{"compound": "V_O with added N near the a-SiO2/a-InGaZnO4 interface", "system": "1.3 Å into the amorphous InGaZnO4 from interface 1", "method": "HSE06", "remark": "one site in one model", "net spin moment, q = -1 [μB]": 0.00, "closest-neighbor bond length of the N atom, to Ga, charge state -1 [Å]": 1.874, "partial charge of the nitrogen atom from intrinsic atomic orbitals, charge state -1 [e]": -1.08}
{"compound": "gaseous Al(OAc)", "system": "name: (acetato)aluminium", "method": "ωB97M-V without VV10//ωB97X-D3(BJ)", "molecular dipole moment [D]": 2.38}